Relaxed structures from a DFT study of these cases:
- a Si dangling bond (backed by one Ge, one O and one Si) with added NH2 near the interface of HfO2/SiO2 on Si0.5Ge0.5(001) strained to Si
- a Si dangling bond (backed by one Ge, one O and one Si) near the interface of HfO2/SiO2 on Si0.5Ge0.5(001) strained to Si

They can include metastable forms and reference structures, such as a clean host or a free molecule. Learned potentials proposed many of the starting structures, and made any amorphous part.

A periodic cell (Ge40H5Hf33NO130Si82), relaxed in r2SCAN:
291
Lattice="10.8885 0 0 0 10.8885 0 1.0953 -0.3708 38.3968" pbc="T T T"
O 2.849 2.729 -0.002
O 8.314 8.108 0.048
Si 9.462 9.256 0.14
Si 4.034 3.845 0.161
Si 1.971 7.038 0.24
Si 4.039 9.419 0.227
Si 1.595 1.722 0.264
Si 7.214 6.951 0.345
Si 7.484 1.792 0.425
Si 9.119 3.6 0.435
Si 0.204 8.091 1.437
Si 2.833 0.074 1.492
Si 5.646 2.733 1.541
Ge 5.603 8.207 1.531
Si 8.476 0.028 1.568
Si 3.026 5.471 1.575
Ge 0.074 2.777 1.672
Si 8.309 5.394 1.678
Si 4.254 1.363 2.908
Si 9.763 6.773 2.935
Ge 1.542 9.499 2.884
Ge 7.017 9.584 2.942
Ge 1.553 4.177 2.974
Ge 4.318 6.821 3.028
Ge 9.752 1.3 3.107
Ge 6.931 4.072 3.064
Si 5.584 0.006 4.341
Si 2.916 2.726 4.303
Si 8.386 8.152 4.293
Si 8.36 2.716 4.417
Si 0.172 5.471 4.404
Si 2.924 8.205 4.354
Ge 5.635 5.466 4.496
Ge 0.258 10.821 4.451
Ge 6.981 1.338 5.758
Ge 1.617 1.392 5.803
Ge 4.19 4.071 5.798
Si 9.726 4.08 5.788
Ge 1.574 6.824 5.755
Ge 7.069 6.858 5.824
Si 4.275 9.534 5.773
Ge 9.676 9.484 5.789
Si 2.956 0.002 7.19
Si 8.355 0.006 7.172
Ge 5.619 2.717 7.18
Si 11.062 2.715 7.185
Si 8.4 5.434 7.193
Si 2.904 5.484 7.195
Ge 11.076 8.14 7.206
Si 5.619 8.182 7.19
Si 9.7 1.347 8.565
Ge 4.272 1.365 8.63
Ge 1.559 4.095 8.573
Ge 7.003 4.095 8.591
Si 4.278 6.801 8.582
Ge 9.702 6.789 8.647
Ge 1.572 9.536 8.592
Ge 7.024 9.527 8.586
Ge 5.679 0.011 10.038
Si 11.009 -0.042 9.95
Si 8.345 2.684 9.965
Si 2.955 2.795 9.992
Si 5.608 5.439 9.983
Si 2.949 8.16 9.974
Si 8.365 8.186 10.033
Ge 11.086 5.423 10.058
Ge 1.56 1.336 11.214
Si 4.318 4.107 11.44
Ge 9.624 4.053 11.403
Ge 1.595 6.841 11.426
Ge 6.982 6.79 11.385
Ge 4.303 9.502 11.412
Si 9.695 9.53 11.444
Ge 7.042 1.378 11.498
Si 2.928 0.072 12.652
Ge 11.041 2.591 12.665
Si 2.987 5.493 12.807
Si 8.309 5.456 12.821
Si 11.056 8.172 12.809
Si 8.343 -0.062 12.913
Si 5.637 2.739 12.882
Ge 5.674 8.15 12.903
Ge 1.554 4.021 13.94
Ge 1.616 9.592 14.045
Si 4.253 1.308 14.159
Si 9.696 6.803 14.176
Ge 9.747 1.283 14.256
Ge 6.984 4.113 14.326
Ge 4.204 6.869 14.373
Ge 7.033 9.506 14.466
Si 10.977 5.22 15.293
Si 2.631 2.504 15.357
Si 0.544 0.183 15.513
Si 8.752 3 15.503
Si 3.269 8.785 15.535
Si 5.061 10.428 15.511
Si 5.838 5.761 15.652
Si 8.251 7.819 15.767
O 1.573 1.388 15.917
O 9.887 4.12 15.943
O 7.043 6.771 16.093
N 1.231 6.023 16.272
H 2.112 5.564 16.454
O 3.048 3.324 16.709
O 8.215 2.229 16.84
H 5.311 0.018 16.902
O 11.205 10.283 16.939
H 1.017 6.668 17.015
O 2.528 8.733 17.033
O 5.105 5.407 17.067
O 8.933 8.062 17.255
Si 1.296 9.384 17.886
O 6.506 3.566 18.227
Si 7.887 2.728 18.342
Si 2.608 3.335 18.272
O 10.05 5.899 18.321
O 1.092 3.935 18.437
Si 5.324 4.64 18.463
Si 9.794 7.49 18.514
O 11.253 8.203 18.503
O 2.706 1.84 18.853
O 9.253 3.465 18.851
O 3.842 4.163 18.958
Si 10.532 4.485 18.985
O 1.933 10.232 19.102
O 7.464 1.506 19.287
O 5.937 5.576 19.634
Si 2.088 0.761 19.873
O 9.029 7.755 19.945
O 0.604 1.328 20.24
O 6.696 10.081 20.309
Si 7.56 0.558 20.579
O 10.754 4.762 20.552
O 9.161 0.282 20.752
Si 6.404 5.198 21.142
O 2.969 0.606 21.211
Si 10.413 1.059 21.387
O 7.853 4.545 21.402
Si 9.223 8.006 21.544
Hf 6.023 8.816 21.642
O 5.309 4.162 21.778
O 6.407 6.675 21.836
O 10.397 8.966 21.897
O 7.108 1.219 21.974
O 3.281 5.77 21.99
O 10.049 2.437 22.237
Hf 9.741 4.482 22.157
O 4.17 8.246 22.205
O 9.344 6.596 22.398
O 7.885 8.588 22.375
O 2.871 3.158 22.505
Si 3.911 4.378 22.528
O 1.573 7.706 22.476
O 11.057 0.293 22.666
Si 3.038 7.198 22.696
O 5.415 10.293 22.904
Hf 3.173 1.049 23.128
Hf 0.714 9.245 23.447
O 11.316 4.83 23.474
O 2.604 9.968 23.614
Hf 7.608 6.654 23.658
Hf 6.603 0.864 23.864
O 4.929 1.975 23.914
O 1.608 1.824 24.064
O 6.495 5.026 24.143
O 3.861 4.618 24.183
Hf 10.455 1.55 24.291
O 8.43 1.996 24.334
O 8.883 4.881 24.274
O 3.371 7.223 24.371
O 5.905 7.633 24.363
Hf 1.867 3.84 24.503
Hf 4.461 9.208 24.451
O 11.486 7.84 24.984
Hf 10.454 6.045 25.062
O 8.756 7.466 25.113
O 10.656 10.609 25.059
O 6.243 10.161 25.218
Hf 7.526 3.621 25.337
Hf 5.065 5.94 25.309
O 3.738 0.351 25.379
O 11.02 3.088 25.586
O 1.404 5.492 25.795
O 6.605 1.683 25.875
Hf 4.568 2.211 26.053
O 2.741 3.02 26.225
O 5.612 4.025 26.252
Hf 2.18 7.329 26.335
O 3.74 8.785 26.354
O 6.725 6.281 26.647
O 3.784 6.037 26.832
O 8.625 9.778 26.849
O 9.812 6.004 26.935
Hf 6.84 -0.238 27.085
Hf 8.322 7.596 27.11
Hf 10.544 10.427 27.115
O 1.478 0.783 27.169
O 8.021 3.766 27.229
O 1.304 9.127 27.193
Hf 3.042 10.483 27.23
O 9.947 1.46 27.354
Hf 0.962 2.723 27.483
O 4.717 0.892 27.676
O 6.518 8.82 27.88
Hf 6.533 4.922 28.215
O 9.996 7.953 28.347
O 1.97 6.913 28.395
O 7.291 1.139 28.516
O 10.413 3.921 28.526
O 2.265 3.799 28.642
Hf 8.901 2.502 28.701
O 4.93 3.667 28.768
Hf 3.401 5.48 28.815
O 8.045 6.18 28.872
Hf 9.977 5.861 29.078
O 5.248 6.39 29.169
O 2.792 9.73 29.19
O 10.644 10.341 29.197
Hf 0.856 8.518 29.304
Hf 5.624 1.886 29.529
O 0.95 1.873 29.666
O 7.323 3.476 29.726
Hf 5.791 8.329 29.712
O 5.437 10.487 29.981
O 3.754 1.511 30.216
O 11.092 6.94 30.437
Hf 2.383 2.974 30.521
O 9.303 1.887 30.594
O 2.935 5.116 30.702
O 7.405 8.201 30.691
Hf 3.635 10.367 30.842
Hf 10.924 0.495 30.908
O 9.559 4.673 31.057
O 4.426 8.471 31.207
O 0.937 9.365 31.211
O 5.872 2.513 31.561
Hf 7.952 3.248 31.718
O 1.971 0.86 31.92
O 1.078 3.694 31.967
Si 10.598 4.506 32.275
Si 7.732 8.404 32.26
O 3.522 3.382 32.393
O 7.097 4.931 32.398
O 9.193 7.843 32.527
Hf 11.185 7.872 32.469
O 9.902 0.096 32.595
O 2.414 7.215 32.581
O 7.483 9.953 32.626
Si 4.853 2.605 32.837
Hf 2.534 5.187 32.78
O 7.824 1.706 32.944
O 11.255 5.815 32.944
O 3.235 9.839 33.015
O 6.521 7.592 33.078
Si 8.428 0.247 33.238
O 4.285 1.118 33.201
Si 2.771 0.477 33.308
O 4.745 5.945 33.26
Hf 4.077 7.953 33.28
O 9.781 3.579 33.368
Si 6.395 5.939 33.413
O 5.458 3.322 34.172
O 11.214 8.72 34.26
O 1.944 0.775 34.624
O 2.46 5.195 34.739
O 7.203 5.839 34.828
O 8.281 0.063 34.86
Si 10.001 3.429 35.033
O 3.438 7.611 35.136
O 11.525 2.874 35.379
O 3.503 2.539 35.645
O 8.8 2.508 35.566
O 9.666 4.912 35.563
O 9.277 7.463 35.568
Si 5.13 2.796 35.699
Si 10.776 8.134 35.692
O 6.21 1.563 35.826
Si 1.974 1.95 35.754
Si 8.512 6.05 35.782
Si 2.463 6.447 35.761
Si 7.823 1.239 35.87
O 11.844 6.973 36.047
O 10.836 9.208 36.941
O 5.464 3.788 36.952
O 1.886 1.245 37.209
O 2.887 5.873 37.224
O 7.91 5.947 37.287
O 8.156 0.775 37.37
H 5.743 9.595 37.381
H 10.688 3.644 37.497
O 4.013 7.93 38.204

A periodic cell (Ge40H5Hf33NO130Si82), relaxed in HSE06:
291
Lattice="10.8885 0 0 0 10.8885 0 1.0953 -0.3708 38.3968" pbc="T T T"
O 2.851 2.721 0.023
O 8.315 8.105 0.073
Si 4.032 3.835 0.175
Si 1.969 7.041 0.246
Si 9.462 9.25 0.153
Si 4.032 9.424 0.238
Si 1.6 1.714 0.279
Si 7.478 1.789 0.443
Si 7.212 6.953 0.355
Si 9.106 3.594 0.455
Si 0.202 8.086 1.447
Si 2.832 0.074 1.508
Ge 5.598 8.207 1.537
Si 8.472 0.021 1.575
Si 5.641 2.729 1.557
Si 3.021 5.469 1.576
Ge 0.069 2.773 1.678
Si 8.303 5.393 1.689
Si 4.251 1.36 2.92
Si 9.76 6.769 2.941
Ge 1.539 9.495 2.892
Ge 7.012 9.582 2.948
Ge 1.548 4.177 2.977
Ge 4.314 6.818 3.032
Ge 9.748 1.296 3.112
Ge 6.926 4.07 3.073
Si 5.58 0.003 4.348
Si 2.911 2.726 4.305
Si 8.383 8.148 4.295
Si 8.358 2.715 4.42
Si 0.167 5.467 4.408
Si 2.922 8.203 4.359
Ge 5.629 5.465 4.504
Ge 0.255 10.817 4.457
Ge 6.978 1.336 5.759
Ge 1.612 1.391 5.807
Ge 4.182 4.07 5.802
Si 9.722 4.077 5.791
Ge 1.57 6.822 5.756
Ge 7.066 6.858 5.828
Si 4.271 9.532 5.777
Ge 9.67 9.48 5.793
Si 2.954 0.001 7.191
Si 8.352 0.006 7.173
Ge 5.614 2.716 7.18
Si 11.056 2.715 7.187
Si 8.398 5.431 7.194
Si 2.899 5.484 7.197
Ge 11.071 8.137 7.207
Si 5.614 8.181 7.191
Si 9.697 1.347 8.564
Ge 4.269 1.364 8.632
Ge 1.555 4.095 8.573
Ge 6.999 4.093 8.591
Si 4.274 6.801 8.581
Ge 9.699 6.787 8.649
Ge 1.569 9.535 8.59
Ge 7.021 9.527 8.585
Si 11.003 -0.043 9.945
Ge 5.678 0.011 10.038
Si 8.342 2.683 9.962
Si 2.953 2.797 9.991
Si 5.603 5.439 9.978
Si 2.948 8.161 9.972
Si 8.361 8.188 10.03
Ge 11.085 5.422 10.059
Ge 1.557 1.334 11.207
Si 4.315 4.109 11.436
Ge 9.62 4.052 11.401
Ge 1.595 6.844 11.424
Ge 6.976 6.792 11.378
Ge 4.301 9.502 11.412
Si 9.692 9.532 11.439
Ge 7.039 1.379 11.498
Si 2.928 0.077 12.646
Ge 11.037 2.585 12.658
Si 2.991 5.497 12.802
Si 8.305 5.46 12.81
Si 11.051 8.175 12.801
Si 8.342 -0.063 12.909
Si 5.631 2.742 12.876
Ge 5.672 8.15 12.901
Ge 1.553 4.021 13.925
Ge 1.615 9.595 14.034
Si 4.249 1.311 14.153
Si 9.688 6.809 14.163
Ge 9.744 1.282 14.253
Ge 6.98 4.12 14.313
Ge 4.203 6.871 14.374
Ge 7.033 9.505 14.46
Si 2.628 2.506 15.35
Si 10.969 5.222 15.268
Si 0.547 0.186 15.505
Si 8.746 3.008 15.489
Si 3.271 8.792 15.523
Si 5.061 10.43 15.497
Si 5.844 5.764 15.65
Si 8.252 7.82 15.765
O 1.57 1.392 15.9
O 9.878 4.129 15.915
O 7.047 6.774 16.086
N 1.221 6.022 16.25
H 2.091 5.551 16.44
O 3.035 3.323 16.704
O 8.208 2.246 16.829
H 5.313 0.018 16.887
O 11.216 10.289 16.931
H 1.007 6.671 16.986
O 2.535 8.743 17.022
O 5.125 5.397 17.065
O 8.94 8.059 17.249
Si 1.306 9.392 17.875
O 6.501 3.553 18.243
Si 7.89 2.731 18.335
Si 2.603 3.341 18.266
O 10.067 5.912 18.33
O 1.094 3.948 18.438
Si 5.327 4.633 18.463
Si 9.805 7.5 18.51
O 11.261 8.217 18.491
O 9.251 3.482 18.831
O 2.695 1.851 18.854
O 3.842 4.165 18.945
Si 10.533 4.492 18.984
O 1.947 10.239 19.089
O 7.492 1.501 19.278
O 5.935 5.567 19.636
Si 2.086 0.765 19.866
O 9.048 7.771 19.943
O 0.598 1.31 20.238
O 6.696 10.087 20.301
Si 7.562 0.558 20.573
O 10.741 4.749 20.553
O 9.158 0.278 20.765
Si 6.396 5.199 21.146
O 2.965 0.619 21.203
Si 10.413 1.055 21.39
O 7.839 4.549 21.418
Si 9.223 8.003 21.545
Hf 6.02 8.815 21.627
O 5.296 4.173 21.784
O 6.396 6.676 21.833
O 10.386 8.958 21.932
O 7.101 1.219 21.963
O 3.274 5.782 22.003
O 10.051 2.432 22.236
Hf 9.732 4.481 22.16
O 4.175 8.251 22.21
O 9.336 6.591 22.389
O 7.878 8.575 22.361
O 2.867 3.173 22.517
Si 3.905 4.392 22.537
O 1.581 7.725 22.481
O 11.058 0.295 22.668
Si 3.041 7.212 22.703
O 5.439 10.278 22.906
Hf 3.16 1.06 23.119
O 11.298 4.826 23.482
Hf 0.72 9.255 23.458
O 2.615 9.98 23.612
Hf 7.601 6.656 23.654
Hf 6.603 0.868 23.854
O 4.917 1.96 23.907
O 1.602 1.838 24.055
O 3.858 4.627 24.188
O 6.493 5.032 24.156
Hf 10.456 1.561 24.287
O 8.426 2.004 24.334
O 8.876 4.887 24.273
O 3.374 7.235 24.375
O 5.905 7.631 24.374
Hf 1.862 3.849 24.511
Hf 4.468 9.215 24.455
O 11.485 7.847 24.989
Hf 10.447 6.052 25.062
O 8.752 7.459 25.112
O 10.661 10.627 25.064
O 6.244 10.175 25.222
Hf 7.52 3.628 25.346
Hf 5.067 5.941 25.322
O 3.735 0.352 25.393
O 11.025 3.085 25.592
O 1.398 5.504 25.789
O 6.598 1.696 25.859
Hf 4.562 2.208 26.042
O 2.737 3.022 26.222
O 5.608 4.027 26.26
Hf 2.18 7.335 26.34
O 3.734 8.794 26.354
O 6.723 6.284 26.659
O 3.778 6.046 26.838
O 9.809 6.012 26.936
O 8.633 9.781 26.851
Hf 6.849 -0.231 27.085
Hf 8.326 7.595 27.113
Hf 10.552 10.441 27.119
O 1.481 0.787 27.183
O 8.01 3.768 27.24
O 1.306 9.134 27.202
Hf 3.044 10.486 27.241
O 9.954 1.469 27.371
Hf 0.962 2.724 27.492
O 4.718 0.909 27.675
O 6.531 8.835 27.889
Hf 6.536 4.931 28.227
O 1.968 6.916 28.396
O 9.999 7.946 28.352
O 7.287 1.152 28.511
O 10.411 3.926 28.53
O 2.267 3.799 28.647
Hf 8.898 2.51 28.709
O 4.935 3.688 28.794
Hf 3.402 5.483 28.82
O 8.049 6.186 28.875
Hf 9.981 5.869 29.078
O 5.243 6.407 29.173
O 2.796 9.731 29.202
O 10.649 10.34 29.198
Hf 0.856 8.521 29.307
Hf 5.624 1.893 29.533
O 0.951 1.879 29.684
O 7.324 3.476 29.739
Hf 5.798 8.343 29.719
O 5.434 10.494 29.976
O 3.759 1.518 30.224
O 11.092 6.945 30.44
Hf 2.386 2.981 30.528
O 9.296 1.881 30.595
O 2.927 5.115 30.703
O 7.408 8.22 30.703
Hf 3.64 10.376 30.85
Hf 10.921 0.495 30.91
O 9.57 4.656 31.083
O 4.442 8.49 31.221
O 0.926 9.365 31.213
O 5.882 2.505 31.574
Hf 7.958 3.246 31.729
O 1.975 0.852 31.926
O 1.094 3.695 31.985
Si 10.613 4.499 32.295
Si 7.745 8.412 32.268
O 3.538 3.394 32.388
O 7.106 4.927 32.42
O 9.202 7.851 32.526
Hf 11.191 7.87 32.474
O 9.908 0.103 32.602
O 2.429 7.22 32.587
O 7.496 9.956 32.646
Si 4.857 2.606 32.843
Hf 2.546 5.194 32.784
O 11.272 5.815 32.941
O 7.842 1.709 32.957
O 3.245 9.846 33.021
O 6.54 7.595 33.085
O 4.279 1.125 33.203
Si 8.441 0.251 33.251
Si 2.772 0.478 33.315
O 4.765 5.959 33.272
Hf 4.089 7.959 33.287
O 9.812 3.579 33.399
Si 6.412 5.946 33.425
O 5.452 3.314 34.184
O 11.212 8.712 34.269
O 1.947 0.779 34.629
O 2.475 5.211 34.742
O 7.218 5.848 34.839
O 8.294 0.067 34.872
Si 10.018 3.424 35.06
O 3.454 7.621 35.143
O 11.539 2.87 35.415
O 8.822 2.499 35.583
O 9.667 4.903 35.59
O 9.295 7.452 35.586
O 3.512 2.522 35.663
Si 5.135 2.783 35.71
Si 10.787 8.13 35.704
O 6.225 1.562 35.828
Si 1.984 1.937 35.772
Si 8.521 6.048 35.799
Si 2.482 6.458 35.765
Si 7.836 1.239 35.881
O 11.865 6.982 36.055
O 5.466 3.767 36.968
O 10.841 9.198 36.957
O 1.904 1.222 37.221
O 2.901 5.886 37.227
O 7.912 5.952 37.298
O 8.153 0.782 37.385
H 5.724 9.605 37.39
H 10.663 3.636 37.513
O 4 7.942 38.227
